Calculated properties

MnAg2AuS4 (I-42m)
functional: TM
calculated Eg: 0.00 eV

Pt4NiPd3Si4 (I-42m)
functional: DFT-PBEsol
E_f: -0.65 eV per atom

B2S3 (No. 36), +0.5% [100] uniaxial strain
functional: DFT-r2SCAN
remark: without LO-TO splitting
highest optical phonon frequency at Γ: 716 cm^-1

Cu2PtIn (No. 139), lattice parameters set to Rh2PtIn values
functional: DFT-PBEsol
ρ0λ along c: 7.766 10⁻¹⁶ Ω m²

MgRhCuGa (No. 216), lattice parameters set to MgRhPdGa values
functional: DFT-HSE06
calculated Eg: 0.00 eV

ScGaN2 (Cm), -1% uniaxial strain along [010]
functional: DFT-PBEsol
volume: 12.3 Å3/atom

ordered Si0.5Sn0.5 (No. 44), at p = 2 GPa
functional: DFT-r2SCAN
a: 4.211 Å
unit-cell edge length b: 7.273 Å
length of lattice vector c: 7.236 Å
ρ_calc: 4.400 g/cm3
mean NN distance: 2.458 Å
minimum first-shell distance around Si: 2.351 Å

rhombohedral BiFeO3 (No. 161)
functional: LAK
net magnetization: 0.00 μ_B/atom
measured: BiFeO3 (perovskite): saturation moment per atom = 0.01 μB (in a saturating field, 5 K, weak ferromagnetism of canted antiferromagnet, epitaxial film, SQUID magnetometry)